Simulation summary

Formula; System; Theory; Remark; Result
amorphous indium zinc oxide with an atomic In:Zn ratio of 5:1; "In atom (neighbours O at 2.04, 2.11, 2.31 and 2.39 Å; H at 1.78 Å; nearest metal In at 3.23 Å; 1.78 Å from the defect) at an O vacancy holding one H (charge +1; as H on metal; the missing O was bonded to 3 In; nearest metals In at 2.1 Å, In at 2.3 Å, In at 2.4 Å, Zn at 3.1 Å and In at 3.8 Å)"; HSE06 on r²SCAN geometries; "such values missed their lab check, which had only other elements; a learned potential made the glass; the sign means little, as η is near 1"; "¹¹⁵In quadrupolar coupling constant C_Q 347 MHz; EFG asymmetry parameter η 0.88"
amorphous indium gallium oxide with an atomic In:Ga ratio of 2:1; "In atom (with a share of the trapped electrons; neighbours O at 2.17, 2.21, 2.26, 2.32 and 2.36 Å; nearest metal In at 2.87 Å; 2.81 Å from the defect) at interstitial H (charge -1; as a hydroxyl; nearest metals Ga at 2.4 Å, In at 2.5 Å, In at 2.7 Å, In at 2.7 Å and In at 2.8 Å)"; HSE06 on r²SCAN geometries; "such values missed their lab check, which had only other elements; a learned potential made the glass; metals trap two of the electrons, and in HSE06 such forms are almost never as stable as charge +1"; "¹¹⁵In quadrupolar coupling constant C_Q -203 MHz; EFG asymmetry parameter η 0.74"
amorphous In-Ga-Zn-O (In:Ga:Zn = 3:2:1); In atom (bonded to 5 O at 2.03 to 2.28 Å), defect-free, quenched sample 8; r²SCAN; "such values missed their lab check, which had only other elements; a learned potential made the glass"; "¹¹⁵In quadrupolar coupling constant C_Q 256 MHz; EFG asymmetry parameter η 0.46"
amorphous indium zinc oxide with an atomic In:Zn ratio of 2:1; "In atom (bonded to 6 O; 3.15 Å from the defect) at an O vacancy (charge +2; the missing O was bonded to 2 In and 2 Zn; nearest metals Zn at 2.1 Å, In at 2.4 Å, Zn at 2.5 Å, In at 2.7 Å and In at 3.2 Å)"; LAK on r²SCAN geometries; "such values missed their lab check, which had only other elements; a learned potential made the glass"; ¹¹⁵In quadrupolar coupling constant C_Q -207 MHz
amorphous form of In2O3; "In atom (with a share of the trapped electrons; neighbours O at 2.16, 2.16, 2.26, 2.37 and 2.58 Å; nearest metal In at 2.86 Å; 3.84 Å from the defect) at interstitial H (charge -1; as a hydroxyl; nearest metals In at 2.4 Å, In at 2.5 Å, In at 2.7 Å, In at 2.9 Å and In at 2.9 Å)"; HSE06 on r²SCAN geometries; "such values missed their lab check, which had only other elements; a learned potential made the glass; it may ionize in a larger cell; metals trap two of the electrons, and in HSE06 such forms are almost never as stable as charge +1; includes a lasting rearrangement of the glass"; "¹¹⁵In quadrupolar coupling constant C_Q 237 MHz; EFG asymmetry parameter η 0.21"
amorphous In-Ga-Zn oxide (In:Ga:Zn = 4:1:1); "In atom (with a share of the trapped electrons; neighbours O at 2.05, 2.12 and 2.18 Å; nearest metal In at 2.81 Å; 3.8 Å from the defect) at interstitial H (charge -1; as a hydroxyl; nearest metals In at 2.6 Å, In at 2.6 Å, In at 2.7 Å, Ga at 3.1 Å and In at 3.1 Å)"; LAK on r²SCAN geometries; "such values missed their lab check, which had only other elements; a learned potential made the glass; metals trap two of the electrons, and in HSE06 such forms are almost never as stable as charge +1; includes a lasting rearrangement of the glass"; "¹¹⁵In quadrupolar coupling constant C_Q -291 MHz; EFG asymmetry parameter η 0.63"
amorphous indium zinc oxide with an atomic In:Zn ratio of 1:2; "In atom (bonded to 5 O; 3.77 Å from the defect) at an O vacancy holding one H (charge -1; as H on metal; the missing O was bonded to 4 Zn; nearest metals Zn at 1.8 Å, Zn at 1.8 Å, Zn at 2.0 Å, Zn at 2.1 Å and Zn at 2.9 Å)"; LAK on r²SCAN geometries; "such values missed their lab check, which had only other elements; a learned potential made the glass; it may ionize in a larger cell; metals trap two of the electrons, and in HSE06 such forms are almost never as stable as charge +1"; ¹¹⁵In quadrupolar coupling constant C_Q 192 MHz
amorphous In-Ga-Zn oxide (In:Ga:Zn = 2:1:1); "In atom (with a share of the trapped electrons; neighbours O at 2.13, 2.16, 2.24 and 2.28 Å; nearest metal Zn at 2.85 Å; 1.81 Å from the defect) at an O vacancy (charge 0; the missing O was bonded to 3 In and 1 Zn; nearest metals In at 1.8 Å, Zn at 2.1 Å, In at 2.3 Å, In at 2.3 Å and Ga at 3.3 Å)"; LAK on r²SCAN geometries; "such values missed their lab check, which had only other elements; a learned potential made the glass"; "¹¹⁵In quadrupolar coupling constant C_Q -357 MHz; EFG asymmetry parameter η 0.41"
amorphous In-Ga oxide (In:Ga = 1:2); In atom (bonded to 6 O at 2.06 to 2.63 Å), defect-free, quenched sample 6; r²SCAN; "such values missed their lab check, which had only other elements; a learned potential made the glass"; "¹¹⁵In quadrupolar coupling constant C_Q -248 MHz; EFG asymmetry parameter η 0.59"
amorphous In-Ga-Zn-O (In:Ga:Zn = 1:1:2); "In atom (bonded to 5 O; 3.20 Å from the defect) at an O vacancy holding two H (charge 0; as two H on metals; the missing O was bonded to 1 Ga and 2 Zn; nearest metals Ga at 1.9 Å, Zn at 1.9 Å, Zn at 2.1 Å, Zn at 3.1 Å and Ga at 3.3 Å)"; HSE06 on r²SCAN geometries; "such values missed their lab check, which had only other elements; a learned potential made the glass"; ¹¹⁵In quadrupolar coupling constant C_Q 127 MHz
amorphous indium gallium oxide with an atomic In:Ga ratio of 3:1; "In atom (bonded to 6 O; to 7 O without the defect; 2.74 Å from the defect) at an O vacancy holding one H (charge +1; as H on metal; the missing O was bonded to 4 In; nearest metals In at 2.2 Å, In at 2.4 Å, In at 2.6 Å, In at 2.7 Å and Ga at 2.9 Å)"; LAK on r²SCAN geometries; "such values missed their lab check, which had only other elements; a learned potential made the glass"; ¹¹⁵In quadrupolar coupling constant C_Q 164 MHz
amorphous indium zinc oxide with an atomic In:Zn ratio of 1:1; In atom (bonded to 6 O at 2.11 to 2.34 Å), defect-free, quenched sample 5; r²SCAN; "such values missed their lab check, which had only other elements; a learned potential made the glass"; "¹¹⁵In quadrupolar coupling constant C_Q -82 MHz; EFG asymmetry parameter η 0.52"